Computed values

DD-PBE0 gives amorphous indium gallium oxide (1:1 In:Ga) with one O replaced by F (E$_{F}$ = E$_{C}$, referenced to ½F$_{2}$ and ½O$_{2}$, O site with neighbors Ga (1.89 Å), Ga (1.92 Å), In (2.16 Å) and Ga (2.20 Å) in the pristine host) (remark: a learned potential made the glass; not checked against measurements; one site in one model) a formation energy (charge +1) of -0.51 eV. hybrid DFT (HSE06) predicts that an interstitially incorporated O$_{2}$ molecule in amorphous-phase In$_{2}$O$_{3}$ (for E$_{F}$ at the CB minimum and a reservoir of O$_{2}$ gas, at the edge of a void where it settles at charge 0 as triplet O$_{2}$, one O having zero metal coordination and its partner attached to In at 2.54 Å) (remark: a learned potential made the glass; not checked against measurements, and a related check on crystals missed; without dispersion; one site in one model) has a formation energy (charge 0) of 1.16 eV, a formation energy (charge -1) of 0.78 eV and a formation energy (charge -2) of 0.90 eV. optB88-vdW//rev-vdW-DF2 predicts that adsorbed W(CH$_{3}$)F$_{5}$ on W(110) (remark: the same calculation in rev-vdW-DF2 missed its lab check; some starts fell apart, so it may be short-lived) has a formation energy (against W(s), CH4(g), HF(g) and H2(g)) of -3.78 eV. HISS predicts that Si_i point defect near the SiO$_{2}$-on-Si$_{3}$N$_{4}$ interface (6.6 Å into the amorphous Si3N4 from interface 2, bonded to 4 N at charge +4, bonded to 1 H + 2 N + 1 Si at charge -2, Fermi level at the VBM of amorphous Si3N4, against Si) (remark: one site in one model; includes a wider rearrangement of the stack; not converged with the cell's size; not checked against measurements) has a formation energy (charge -1) of 4.26 eV. DD-PBE0 predicts that amorphous gallium zinc oxide (Ga:Zn = 2:1) with self-trapped holes forming a peroxide defect of charge +2 (on atoms within a few Å of an O site of the highest valence state, which started with Zn bonds of 1.81, 1.84 and 1.91 Å, for E$_{C}$ − E$_{F}$ = 0, perfect film taken as zero) (remark: a learned potential made the glass; not checked against measurements, and a related check on crystals missed; one site in one model) has a formation energy (charge +2) of 5.62 eV. RPBE//rev-vdW-DF2 predicts that CHCHCHCCH adsorbed on Si-terminated MnP-type RhSi(011) (axes b < a < c) (remark: the same calculation in rev-vdW-DF2 missed its lab check) has a formation energy (against CH4(g) and H2(g)) of 7.88 eV. optB88-vdW//rev-vdW-DF2 gives adsorbed CH$_{3}$N(C)CH$_{2}$CN(CH)CH$_{3}$ on Ni(111) (remark: the same calculation in rev-vdW-DF2 missed its lab check) a formation energy (against CH4(g), NH3(g) and H2(g)) of 6.82 eV. DFT (r2SCAN) predicts that a-InGaZnO (In:Ga:Zn = 3:1:2) with one O atom replaced by N (O site with Ga–O = 1.95 Å and In–O = 2.08, 2.19, 2.27 Å before defect formation, E$_{F}$ = E$_{CBM}$, chemical potentials from ½N$_{2}$ and ½O$_{2}$) (remark: a learned potential made the glass; not checked against measurements, and a related check on crystals missed; one site in one model) has a formation energy (charge +1) of 4.65 eV and a formation energy (charge -1) of 3.82 eV. optB88-vdW//rev-vdW-DF2 predicts that SiHI adsorbed on Cu(111) (remark: the same calculation in rev-vdW-DF2 missed its lab check) has a formation energy (against SiH4(g), HI(g) and H2(g)) of -1.32 eV. optB88-vdW//rev-vdW-DF2 predicts that adsorbed CH$_{3}$C(O)CHC(CH$_{2}$)O on Mo(111) (remark: the same calculation in rev-vdW-DF2 missed its lab check) has a formation energy (against CH4(g), H2O(g) and H2(g)) of 2.32 eV. RPBE on r²SCAN geometries gives a neutral Al vacancy in Ta2AlC (P63/mmc) (remark: not checked against measurements) a formation energy (against bulk Al) of 2.71 eV. r²SCAN+rVV10//rev-vdW-DF2 predicts that B2 adsorbed on Si-terminated tetragonal MoSi2(112) (remark: the same calculation in rev-vdW-DF2 missed its lab check) has a formation energy (against BH3(g) and H2(g)) of -1.05 eV. rev-vdW-DF2 predicts that adsorbed CCO on Ru(10$\bar{1}$1) (remark: this method missed its lab check) has a formation energy (against CH4(g), H2O(g) and H2(g)) of 2.05 eV. hybrid DFT (HSE06) predicts that a-SiO$_{2}$/a-InGaZnO$_{4}$ interface with a nearby oxygen vacancy (2.2 Å from interface 2 in a-InGaZnO$_{4}$, coordinated by 1 Ga and 2 Zn, E$_{F}$ at the a-InGaZnO$_{4}$ VBM, chemical potential referenced to O$_{2}$ molecules) (remark: one site in one model; not checked against measurements) has a formation energy (charge +1) of 1.62 eV and a formation energy (charge 0) of 3.71 eV. rev-vdW-DF2 gives CCN adsorbed on the Al/Ni termination of NiAl(110) (remark: this method missed its lab check) a formation energy (against CH4(g), NH3(g) and H2(g)) of 4.45 eV. rev-vdW-DF2 predicts that Ru(cyclo[CH2CHCHCHCHCH])(C6H6) adsorbed on Ru/Si-terminated CsCl-type RuSi(110) (remark: this method missed its lab check) has a formation energy (against Ru(s), CH4(g) and H2(g)) of 12.44 eV.